Computed values

Formula	Space group	System	Theory	Remark	Result
K2Mg2Si2O7	P-31m	neutral Mg vacancy, 39-atom cell	PBEsol	-	net magnetic moment of the simulation cell (spin only) 2 μB; largest local magnetic moment (spin contribution) 0.195 μB
rhombohedral I6 K1 Na2 Y1	R3	neutral iodine vacancy (site 1 of 2), 30 atoms per supercell	PBEsol	-	net magnetic moment of the simulation cell (spin only) 1 μB; largest local magnetic moment (spin contribution) 0.161 μB
trigonal Al2 N2 Nb1 Ti3	P3m1	manganese at the titanium position (site 1 of 3), 1 of 12 replaced	HSE06	doubtful	net magnetic moment of the simulation cell (spin only) 3.199 μB
trigonal Cu1 F6 Li1 Sr1	P312	neutral interstitial helium, 27 atoms per supercell	LDA+U	-	net magnetic moment of the simulation cell (spin only) 6 μB; largest local magnetic moment (spin contribution) 1.173 μB
monoclinic ordered Ga0.4Al0.6As	C2	neutral aluminum vacancy (site 1 of 2), 40 atoms per supercell	r²SCAN+D3(BJ)-ATM	-	net magnetic moment of the simulation cell (spin only) 3 μB; largest local magnetic moment (spin contribution) 0.318 μB
rhombohedral double perovskite Ba2BiTaO6	-	selenium at the tantalum position, 1 of 4 replaced	PBEsol	doubtful	net magnetic moment of the simulation cell (spin only) 0.107 μB; largest local magnetic moment (spin contribution) 0.028 μB
orthorhombic Cd2 Hg1 Te4 Zn1	Amm2	vanadium at the zinc position, 1 of 4 replaced	r²SCAN+D3(BJ)-ATM	-	net magnetic moment of the simulation cell (spin only) 3 μB; largest local magnetic moment (spin contribution) 2.664 μB
monoclinic Ca2 Mn1 O6 W1	P2_1/c	neutral native oxygen interstitial, 40 atoms per supercell	BEEF-vdW	not the ground state	net magnetic moment of the simulation cell (spin only) 18 μB; largest local magnetic moment (spin contribution) 4.404 μB
trigonal Ca2 I6 Pb1	P-31m	neutral interstitial hydrogen, 27 atoms per supercell	mBEEF	-	net magnetic moment of the simulation cell (spin only) 1 μB; largest local magnetic moment (spin contribution) 0.240 μB
monoclinic Al1 As2 In6 Sb5	Cm	neutral indium vacancy (site 3 of 6), 42 atoms per supercell	r²SCAN	doubtful	net magnetic moment of the simulation cell (spin only) 0.496 μB; largest local magnetic moment (spin contribution) 0.057 μB
rhombohedral Al6 C3 N2	R-3m	platinum at the aluminum position (next to 1 C and 3 N), 1 of 24 replaced	r²SCAN	doubtful: the moment doesn't fit the electron count, so bands are partly filled on this k-mesh	net magnetic moment of the simulation cell (spin only) 2.126 μB; largest local magnetic moment (spin contribution) 0.783 μB
ZnN6	C2	Bi substituting for Zn, 1 in 6	r²SCAN-L	-	net magnetic moment of the simulation cell (spin only) 1 μB; largest local magnetic moment (spin contribution) 0.407 μB
orthorhombic Ca2 Mn1 N4 W1	Pmn2_1	neutral manganese on the calcium site, 32 atoms per supercell	r²SCAN	-	net magnetic moment of the simulation cell (spin only) 5 μB; largest local magnetic moment (spin contribution) 4.113 μB
MgCd2HgS4	I-42m	P substituting for S, 1 in 16	PBEsol	doubtful	net magnetic moment of the simulation cell (spin only) 0.333 μB; largest local magnetic moment (spin contribution) 0.098 μB
Mo4 S4 Se6 W1	-	antimony at the selenium position (site 1 of 6) in a sheet, 1 of 12 replaced	MS1	doubtful	net magnetic moment of the simulation cell (spin only) 1 μB
monoclinic As7 B3 Ga4	Cm	neutral gallium vacancy (site 3 of 4), 42 atoms per supercell	r²SCAN+D3(BJ)-ATM	doubtful	net magnetic moment of the simulation cell (spin only) 0.443 μB; largest local magnetic moment (spin contribution) 0.102 μB